## PbHgSSe (space group R3m)
MACE-MPA-0 (machine-learned potential) results
formation energy per atom: -0.24 eV atom⁻¹

## Na$_{2}$CuClBr$_{2}$ (space group P3m1)
PET-MAD-S 1.6 (machine-learned potential) results
formation energy per atom: -1.39 eV atom⁻¹

## VMnSi$_{3}$ (space group Cmcm)
GGA-PBE results
formation energy per atom: -0.03 eV atom⁻¹

## Sb4S4BrI3 (space group Pm)
PBE+D3 results
remark: doubtful: it includes the strain energy of another functional's geometry
formation energy per atom: -0.50 eV atom⁻¹

## Th$_{2}$Pd (space group I4/mcm)
MACE-MPA-0 (machine-learned potential) results
formation energy per atom: -0.51 eV atom⁻¹

## MnCu$_{2}$Ti$_{2}$F$_{14}$ (space group Cm)
PBE+U results
formation energy per atom: -2.98 eV atom⁻¹

## CaSO$_{4}$ (space group F$\bar{4}$3m)
MACE-MPA-0+D3(BJ) (machine-learned potential) results
formation energy per atom: -2.26 eV atom⁻¹
expt.: CaSO4 (Cmcm): formation enthalpy -1432.7 kJ/mol (298 K)

## Ga$_{7}$As$_{3}$Sb$_{4}$ (space group Cm)
r2SCAN+D4 results
remark: doubtful: it includes the strain energy of another functional's geometry
formation energy per atom: -0.29 eV atom⁻¹

## CoNi2Ag3 (space group Cm)
PET-OMat-S (machine-learned potential) results
formation energy per atom: 0.38 eV atom⁻¹

## GeSiCSn (space group P3m1)
GGA-PBE results
formation energy per atom: 0.39 eV atom⁻¹

## LiAlO2 (space group R3m)
optB88-vdW results
formation energy per atom: -3.00 eV atom⁻¹
expt.: LiAlO2 (phase not stated): formation enthalpy -1190 kJ/mol (298 K)

## Ga$_{3}$AsSb$_{2}$ (space group Imm2)
PET-MAD-S 1.6+D3(BJ) (machine-learned potential) results
formation energy per atom: -0.28 eV atom⁻¹

## ZrWN$_{2}$ (space group P$\bar{6}$m2)
GGA-PBE results
remark: doubtful: it includes the strain energy of another functional's geometry
formation energy per atom: -0.74 eV atom⁻¹

## Sr$_{2}$HfSnO$_{6}$ (space group C2/m)
GGA-PBE results
remark: doubtful: it includes the strain energy of another functional's geometry
formation energy per atom: -2.79 eV atom⁻¹

## Ag2SnCl6 (space group P4/mnc)
LDA results
remark: doubtful: it includes the strain energy of another functional's geometry
formation energy per atom: -0.86 eV atom⁻¹

## ThAsTe (space group P4/nmm)
GGA-PBEsol results
formation energy per atom: -1.19 eV atom⁻¹